Calculated properties

When LiAsN2 [I-42d] is calculated with r2SCAN meta-GGA, the bulk modulus B0 is 113 GPa.